Computed values

At the RPA+ on HSE06's orbitals level, interstitial C diffusion in ordered ferroelectric Hf0.5Zr0.5O2 (q = +4) (remark: this method missed its lab check) shows a migration barrier (along [1 0 0]) of 0.96 eV. At the DFT-HSE06 level, C on Al's site next to interstitial O in alpha-Al2O3 [R-3c] (remark: some electrons of C_Al–O_i(-5) may be the host's own; C_Al–O_i(-5) may not be converged) shows a metastable transition level above valence band (-4/-5) of 7.19 eV, a metastable transition level below conduction band (-4/-5) of 0.91 eV, a metastable transition level above valence band (-5/-6) of 8.06 eV and a metastable transition level below conduction band (-5/-6) of 0.05 eV. At the r2SCAN with HSE06 band edges level, a Li substitutional on Cd (Li(Cd)) in Ba2Cu2Cd2S5 [No. 12] (remark: further charges may be stable) shows a transition level above valence band (0/-1) of 0.31 eV and a transition level below conduction band (0/-1) of 1.89 eV. According to DFT-r2SCAN, a random alloy of Zr0.25Ti0.75Si [Pnma] has a formation energy of -0.81 eV per atom. According to DFT-r2SCAN, the (001) facet of Tm3Ir [No. 62] (terminated by 2 Tm over Tm) has a tensile surface stress averaged over directions of 1.8 N/m. According to DFT-r2SCAN, the C-Zr pair (C(O)–Zr(Si)) in low quartz (SiO2) (remark: the host may rearrange around C_O–Zr_Si(+1)) has a transition level above valence band (+1/0) of 2.24 eV. At the DFT-r2SCAN level, Ge on Al's site next to Y on Al's site in wurtzite AlN [P63mc] (remark: the host may rearrange around Ge_Al–Y_Al(-1)) shows a transition level above valence band (+1/-1) of 3.99 eV. At the r2SCAN+rVV10 level, the (01-15) facet of Y8C3O [No. 166] (terminated by 2 Y over CO and, on the other side, terminated by 2 Y over 2 C) shows a mean surface energy of 1.26 J/m² and a mean tensile surface stress averaged over directions of 1.2 N/m. At the DFT-HSE06 level, the Al-Li pair (Al(Mg)–Li(Mg)) in periclase (MgO) shows a binding energy (positive if they attract) (Fermi level at the valence band's top) of 0.09 eV, a binding energy (positive if they attract) (Fermi level at mid-gap) of 0.43 eV, a binding energy (positive if they attract) (Fermi level at the conduction band's bottom) of 0.43 eV and a binding energy (positive if they attract) (between neutral defects) of 6.60 eV. According to DFT-r2SCAN, the (001) facet of triclinic Mg2V2O7 (terminated by O over O, Mg and V, from the bulk band edges) has an electron affinity of 4.41 eV. At the DFT-r2SCAN level, reidite (ZrSiO4) [I41/a] shows a formation energy of -3.35 eV per atom. In experiments on ZrSiO4 (zircon, I41/amd), the formation enthalpy is -2034.2 kJ/mol (298 K). At the r2SCAN+rVV10 level, a random substitutional alloy of In3Te3Se [No. 166] shows a mean nearest neighbour distances (In–Te) of 3.02 Å and a mean nearest neighbour distances (In–Se) of 2.91 Å. According to r2SCAN+rVV10 with HSE06 band edges, a Te monovacancy (V(Te)) in CaYCuTeSe2 [No. 63] (in the growth regime where the defect forms most readily) (remark: further charges may be stable) has a formation energy with Fermi level at valence band top (charge +2) of 2.09 eV, a formation energy with Fermi level at valence band top (charge +1) of 2.65 eV and a formation energy with Fermi level at valence band top (charge 0) of 2.92 eV. According to r2SCAN+rVV10 with HSE06 band edges, a F substitutional on S (F(S)) in As2Se2S [No. 12] (in the growth regime where the defect forms most readily) has a formation energy with Fermi level at valence band top (charge +1) of -0.08 eV, a formation energy with Fermi level at valence band top (charge 0) of 0.96 eV and a formation energy with Fermi level at valence band top (charge -1) of 1.40 eV. At the r2SCAN+rVV10 level, the (011) facet of CsDyZnSe3 [No. 63] (terminated by Zn over Se, Se, Se and Cs) (remark: 4f levels left out) shows a theoretical gap at face of 2.40 eV. At the DFT-r2SCAN level, the (110) facet of LaCr4Al8 [No. 139] (terminated by 2 Al over 2 Al and 2 Cr) shows a work function of 4.13 eV. According to r2SCAN+rVV10, a random substitutional alloy of Cu2GeTe2.267Se0.733 [No. 44] has a mixing energy of 10.4 meV/atom, an interaction parameter of 0.113 eV per shared site, a density of 6.04 g/cm³ and a volume above Vegard's law of 0.1 %. According to r2SCAN with HSE06 band edges, a Ca interstitial (Ca(i)) in CaAl2O4 [No. 11] (remark: further charges may be stable) has a unpaired electrons (charge +2) of 0.00 and a unpaired electrons (charge +1) of 1. According to r2SCAN with HSE06 band edges, a Mg substitutional on Sc (Mg(Sc)) in bixbyite Sc2O3 (Wyckoff 24d, x = 0.29, y = 0, z = 0.25, optimal growth conditions for forming this defect) has a formation energy with Fermi level in mid gap of -0.03 eV. At the DFT-HSE06 level, the Si-vacancy pair (Si(Sb)–V(Ga)) in zinc-blende GaSb (remark: Si_Sb–v_Ga can rearrange into a lower defect) shows a transition level above valence band (-1/-2) of 0.24 eV, a transition level below conduction band (-1/-2) of 0.52 eV, a transition level above valence band (-2/-3) of 0.60 eV and a transition level below conduction band (-2/-3) of 0.15 eV. According to DFT-HSE06, an Al substitutional on Zr (Al(Zr)) in m-ZrO2 (remark: the host may rearrange around Al_Zr(+1); shallow levels aren't counted) has a highest stable charge of 1 e. According to DFT-r2SCAN, the (0001) facet of CeB2C [No. 166] (terminated by half a plane of Ce over Ce and B6C3) has a work function of 2.49 eV. At the r2SCAN with HSE06 band edges level, Sb vacancy in Sb4O4(SO4)(OH)2 [Pca21] (site 4a at 0.1 0.41 0.16, in equilibrium with the phases into which the crystal would decompose) shows a formation energy with Fermi level at valence band top (charge +1) of 1.94 eV, a formation energy with Fermi level at valence band top (charge -2) of 6.22 eV and a formation energy with Fermi level at valence band top (charge -3) of 7.84 eV. According to DD-RSH-CAM, O vacancy in Bi2MgO5 [Pbca] (site 8c at 0.03 0.68 0.69) (remark: further charges may be stable) has a transition level above valence band (+2/+1) of 1.39 eV, a transition level below conduction band (+2/+1) of 1.00 eV, a transition level above valence band (+1/0) of 1.48 eV and a transition level below conduction band (+1/0) of 0.91 eV.